Simulation summary

compound, space group, case, method, result, lab value
SrCa2In2Ge, Cmcm, "neutral Ge vacancy, 36-atom cell", PBEsol, electronic DOS in a window of about ±0.4 eV centered on the Fermi energy 0.528 states/eV per atom, -
hexagonal barium germanide BaGe2, No. 191, -, HISS+SOC, calculated band gap 0.0 eV, "BaGe2 (orthorhombic, Pnma): band gap = 1.0 eV"
tetragonal HfZrSi2O8, No. 119, -, PBEsol, median optical transition energy E_med 9.412 eV, -
CaPt2ZnSi, P4/nmm, "neutral Zn vacancy, 30-atom cell, from the pure elements", PBEsol, E_form 1.5 eV, -
orthorhombic La4SbSe2S, No. 74, -, r²SCAN, electronic DOS in a window of about ±0.4 eV centered on the Fermi energy 0.519 states/eV per atom, -
tetragonal platinum silver silicide Pt5AgSi, No. 123, "Ga substituting for Si, 1 out of 4", r2SCAN+SOC, energy of substitution 1.1 eV, -
(110) tetragonal intermetallic Co2PtNi2Al5 surface, No. 123, t_film = 8.0 Å, optB88-vdW, electronic DOS in a window of about ±0.2 eV centered on the Fermi energy 0.548 states/eV per atom, -
NiTi, P21/m, "(001) surface, 4.6 Å film", LDA, work function 4.0 eV, -